DFT results

We ran r²SCAN on W5Ta (Cmmm) and found that its near-Fermi-level density of states (DOS, window half-width ≈ 0.2 eV) is 0.366 states/eV per atom.

When InGaAsSb (R3m) (+1% biaxial strain in the (10-10) plane) is calculated with GGA-PBEsol, the DOS at E_F is 0.105 states/eV per atom, the E_strained − E_unstrained is 1.587 meV/atom and the average in-plane stress (tensile positive) is 0.877 GPa.

We ran r²SCAN on β-Ti3Au (Pm-3n) (+2% biaxial strain in the (001) plane) and found that its near-Fermi-level density of states (DOS, window half-width ≈ 0.2 eV) is 0.945 states/eV per atom, its E_strained − E_unstrained is 10.87 meV/atom and its average in-plane stress (tensile positive) is 5.392 GPa.

When SiGe (I-4m2) (+3% uniaxial strain along [110], other dimensions held) is calculated with GGA-PBEsol, the mean nearest-neighbour (NN) spacing is 2.415 Å, the shortest Si nearest-neighbour distance is 2.394 Å and the first-shell Si bond distance (max.) is 2.423 Å.

We ran GGA-PBE on TaSiC2 (P63mc) (+1.5% uniaxial strain along [1-100]) and found that its average volume per atom is 13 Å^3/atom.

We ran revTPSS on InGaAs2 (P3m1) (-1% biaxial strain in the (0001) plane) and found that its average volume per atom is 25 Å^3/atom.

We ran rev-vdW-DF2 on GeSi6C7 (R3m) and found that its unit-cell parameter a is 2.843 Å, its lattice parameter c is 66.96 Å, its calculated density is 3.456 g/cm^3, its mean nearest-neighbour (NN) spacing is 1.788 Å, its shortest Si nearest-neighbour distance is 1.793 Å and its first-shell Si bond distance (max.) is 2.387 Å.

When KLi2AuO2 (I4mm) (+1.5% uniaxial strain along [110]) is calculated with GGA-PBE, the unit-cell parameter a is 3.960 Å, the lattice parameter c is 11.55 Å, the calculated density is 5.172 g/cm^3, the mean nearest-neighbour (NN) spacing is 2.126 Å, the shortest O nearest-neighbour distance is 2.018 Å and the first-shell O bond distance (max.) is 2.308 Å.

We ran GGA-PBE on Co2NiPt2CuAl6 (Pmm2) and found that its near-Fermi-level density of states (DOS, window half-width ≈ 0.4 eV) is 0.373 states/eV per atom.

We ran GGA-PBE on HgSO4 (F-43m) (at 8 GPa) and found that its calculated smallest valence-to-conduction band gap at the same k-point is 2.816 eV.

When NiMn2NbO8 (C2/c) is calculated with PBE+U, the average volume per atom is 10 Å^3/atom.

We ran GGA-PBE on In5P2As3 (Imm2) (+1% biaxial strain in the (010) plane) and found that its average volume per atom is 29 Å^3/atom.

When cubic K2SnCl6 (Fm-3m) is calculated with MS2, the m_e* is 0.48 mₑ.

When NbW2ReSe8 (Pmm2) is calculated with GFN1-xTB (tight binding) (remark: doubtful: it relaxed to a cell whose proportions differ from the given one's by over 8%; without LO-TO splitting), the highest optical phonon frequency at Γ is 308 1/cm.

When PbZnS2 (P-6m2) (at 0.5 GPa) is calculated with rev-vdW-DF2, the calculated band gap is 0.9 eV.

We ran GGA-PBEsol on InGa2P3 (P3m1) (+1% biaxial strain in the (0001) plane) and found that its direction-averaged hole mass m_h (harmonic mean) is 0.183 mₑ, its E_strained − E_unstrained is 2.092 meV/atom and its average in-plane stress (tensile positive) is 1.608 GPa.